DFT results

Crystal; Space group; Case; Theory; Ionization potential [eV]
LaCoO3; R-3c; (11-20) surface, 5.4 Å film; DFT-r2SCAN; 4.9
rutile HfO2 (001) surface; -; slab thickness = 8.0 Å; DFT-PBE; 5.2
LaSi2NbO8; I-4m2; (100) surface, 7.0 Å film; DFT-PBE; 7.1
Hf1 S12 Zr3; -; nanosheet; DFT-PBEsol; 5.9